DFT results

Formula & Case & Method & Remark & Change in electron barrier height at the top interface relative to the stoichiometric interface [eV] \\
\hline
shorted thin-film capacitor of wurtzite-structured Al$_{0.67}$Sc$_{0.33}$N(0001) with Ti-terminated TiN(111) as top and bottom electrodes & 8 cation planes thick, ordered alloy with zigzag chains of the rarer cation, rock-salt TiN strained to fit the film, abrupt single-domain model, with Al in place of all the outermost cations at its top interface, polarized away from the top interface & PBEsol on r²SCAN+rVV10 geometries & not checked against measurements; the electrode is strained by up to 5.6% & -0.06 \\
wurtzite AlN(0001) film sandwiched between two Pt(111) electrodes under short-circuit boundary conditions & 8 cation planes thick, fcc Pt strained to fit the film, single domain, with 1/3 F added for each outermost cation at its top interface, polarized toward the top interface & TASK on r²SCAN+rVV10 geometries & not checked against measurements; an electrode reconstructed; an electrode reconstructed in the reference capacitor & -0.69 \\
shorted Hf$_{0.5}$Zr$_{0.5}$O$_2$-based FeCAP (Pca21 phase, (111) orientation) with Pt(111) electrodes & 6 cation planes thick, ordered alloy, fcc Pt strained to fit the film, abrupt single-domain model, polarization counted from cubic fluorite, with W in place of all the outermost cations and 1 O added for each outermost cation at its top interface, polarized away from the top interface & r²SCAN+rVV10 & not checked against measurements; an electrode reconstructed; sensitive to spin; the film became distorted at an interface; an electrode reconstructed in the reference capacitor & -0.18 \\
a shorted capacitor of polar (Pca21) Hf0.5Zr0.5O2 (001) between Mo(110) electrodes & 8 cation planes thick, ordered alloy, bcc Mo strained to fit the film, abrupt single-domain model, polarization counted from cubic fluorite, with 1/2 O removed and 1/2 F added for each outermost cation at its top interface, polarized toward the top interface & PBEsol on r²SCAN+rVV10 geometries & not checked against measurements & 0.12 \\
wurtzite Al$_{0.67}$Sc$_{0.33}$N(0001) film sandwiched between two Mo(110) electrodes under short-circuit boundary conditions & 8 cation planes thick, ordered alloy with zigzag chains of the rarer cation, bcc Mo strained to fit the film, abrupt single-domain model, with Sc in place of all the outermost cations at its top interface, polarized toward the top interface & r²SCAN+rVV10 & not checked against measurements & 0.86 \\
short-circuited Ru(0001)/Hf$_{0.5}$Zr$_{0.5}$O$_2$(111)/Ru(0001) capacitor with a polar Pca2_1 film & 6 cation planes thick, ordered alloy, hcp Ru strained to fit the film, single domain, polarization counted from cubic fluorite, with Ga in place of all the outermost cations and 1/2 O removed for each outermost cation at its top interface, polarized toward the top interface & RPBE on r²SCAN+rVV10 geometries & not checked against measurements; an interface reacted & 0.65 \\
polar Pca2_1 Hf$_{0.5}$Zr$_{0.5}$O$_2$(001) slab between the Ti faces of two TiN(111) electrodes shorted together & 8 cation planes thick, ordered alloy, rock-salt TiN strained to fit the film, abrupt single-domain model, polarization counted from cubic fluorite, with 1/2 O removed and 1/2 F added for each outermost cation at its top interface, polarized away from the top interface & LDA on r²SCAN+rVV10 geometries & not checked against measurements; the film became distorted at an interface; the reference film became distorted at an interface & -0.01 \\
wurtzite Al$_{0.67}$Sc$_{0.33}$N(0001) film sandwiched between two Pt(111) electrodes under short-circuit boundary conditions & 8 cation planes, ordered alloy with zigzag chains of the minority cation, fcc Pt strained to the film, abrupt single-domain model, all outermost cations at the top interface replaced by Hf, polarization pointing away from the top interface & r²SCAN+rVV10 & not checked against measurements & 0.66 \\
a shorted capacitor of polar (Pca21) HfO2 (001) between W(110) electrodes & 8 cation planes thick, bcc W strained to fit the film, abrupt single-domain model, polarization counted from cubic fluorite, with 1/2 O removed and 1/2 N added for each outermost cation at its top interface, polarized away from the top interface & RPBE on r²SCAN+rVV10 geometries & not checked against measurements & -0.08 \\